cubic cesium silver antimony chloride, (1 1 0) face
functional: r2SCAN+rVV10
surface energy: 0.29 J/m²

ErBiO3 in R3c
functional: r2SCANh
volume: 15.6 Å³ per atom

orthorhombic AlBiO₃ in No. 54
functional: HSE06
net magnetic moment: 0.00 μB per atom

monoclinic F₅FeNa₂ in No. 15
functional: r2SCAN+U
largest atomic moment: 4.06 μB
magnetisation: 0.00 T
lead of parallel spins over the best other order: -20 meV per magnetic atom

tetragonal Ba₄Bi₄In in No. 137
functional: r2SCAN
volume: 43.6 Å³ per atom

orthorhombic BeHg₂Te₃ in No. 44
functional: r2SCAN
theoretical band gap: 0.54 eV

orthorhombic lithium nickel phosphate in No. 63
functional: Meep, on r2SCAN+U with the gap of HSE06
wire grid's extinction ratio at 193 nm: 5.9 dB
wire grid's transmittance at 193 nm: 67 %

orthorhombic LuPtSi₂ in No. 63
functional: r2SCAN
density: 10.20 g/cm³
energy above competing phases: 22 meV/atom
states at Fermi level: 0.29 per eV per atom

orthorhombic CdTe₃Zn₂ in No. 44, temperature: 300
functional: r2SCAN
lattice thermal conductivity along c at 300 K by the Boltzmann equation in r2SCAN: 6.80 W/(m K)

cubic F₆PdRb₂ in No. 225
functional: r2SCAN
net magnetic moment: 0.00 μB per atom

wolframite-type scandium niobate in No. 13
functional: HSE06
static dielectric constant: 24.1

orthorhombic sodium selenate in No. 70
functional: r2SCAN, on the structure from HSE06
electronic permittivity in r2SCAN: 2.34

MgNi4O5(O2)2 in P2/c
functional: r2SCAN+U
density: 3.78 g/cm³
energy above competing phases: 225 meV/atom

tetragonal Ag₂AlBS₄ in No. 82
functional: DD-RSH-CAM with spin-orbit coupling
theoretical excess of the least direct gap over the band gap by DD-RSH-CAM: 0.19 eV

dolomite-type SrSn(BO3)2 in R-3
functional: HSE06 with spin-orbit coupling
density-of-states mass of the n side's electrons: 0.69 mₑ
theoretical excess of its least direct gap over that gap: 0.51 eV

rock salt lead selenide in No. 225, carriers: electrons
functional: HSE06 with spin-orbit coupling where it matters, at 300 K
density-of-states mass of the electrons in HSE06: 0.15 mₑ

orthorhombic O₃RbTiTl in No. 63
functional: r2SCAN+rVV10
formation energy: -2.36 eV per atom

orthorhombic ordered LiMg₀.₂₅Hg₀.₇₅ in No. 71
functional: r2SCAN
net magnetic moment: 0.00 μB per atom

LiGe3SbTe5 in Cm, temperature: 300
functional: r2SCAN
lattice thermal conductivity along c at 300 K by the Boltzmann equation in r2SCAN: 0.74 W/(m K)

hexagonal cadmium diphosphide in No. 194
functional: Boltzmann transport at a constant relaxation time (r2SCAN's bands fitted to HSE06's, with spin-orbit coupling)
complexity factor with 10²¹ holes per cm³ at 600 K: 8.0

monoclinic MgO₄Te in No. 13
functional: HSE06 with independent particles, at long wavelengths
long-wave birefringence by independent particles on HSE06's bands: 0.066
long-wave refractive index by independent particles on HSE06's bands: 1.85

monoclinic CuNbO₃ in No. 12
functional: r2SCAN+U+rVV10
density: 5.12 g/cm³
energy above competing phases: 44 meV/atom

orthorhombic Fe₄Ge₄Ho₃ in No. 71, (0 1 1) face
functional: r2SCAN
surface energy: 1.32 J/m²

NaCl-type strontium oxide
functional: r2SCAN with the gap of HSE06, with independent particles
highest principal long-wave refractive index: 1.82
energy of the single oscillator that stands for its dispersion: 9.8 eV

cubic ordered Mg₀.₂₅Zn₀.₇₅O in No. 215
functional: r2SCAN
net magnetic moment: 0.00 μB per atom

m-gallium telluride
functional: r2SCAN with spin-orbit coupling
inversion energy by r2SCAN (negative if inverted): 1.35 eV

tetragonal Al₃B₂Ru₄ in No. 123
functional: r2SCAN
width of the hyperbolic range of photon energy: 0.00 eV
chroma C*: 2
lightness L*: 71.3
redness a*: 1
yellowness b*: 1
least plasma energy over polarisations: 2.83 eV

hexagonal In₂S₅Zn₂ in No. 186
functional: ensemble Monte Carlo (on r2SCAN's valleys corrected by HSE06)
fall of the electrons' velocity between the field of its maximum and twice that field: 18 %
maximum drift velocity of electrons: 1.18 10⁷ cm/s
field at which electrons reach 90% of their maximum velocity: 50 kV/cm
electron mobility along the field by Monte Carlo: 360 cm²/(V s)
mean energy of electrons at 100 kV/cm: 0.208 eV
mean velocity of electrons over their first 50 nm at 100 kV/cm: 1.37 10⁷ cm/s

tetragonal BeCdGe₂P₄ in No. 82
functional: HSE06
theoretical least direct gap: 2.01 eV

monoclinic ordered CdSnSb₀.₅As₁.₅ in No. 5
functional: r2SCAN+rVV10
density: 5.69 g/cm³
energy above competing phases: 11 meV/atom
cohesive energy: 2.83 eV/atom
states at Fermi level: 0.00 per eV per atom

ordered chalcopyrite zinc tin phosphide
functional: an optimally tuned hybrid (PBE-based)
tuned share of exact exchange at short range: 21.4 %
spread of the Wannier function that it's tuned on: 3.15 Å²

orthorhombic AlEr₆Ga₂ in No. 71
functional: r2SCAN+rVV10
remark: 4f levels left out
theoretical band gap: 0.00 eV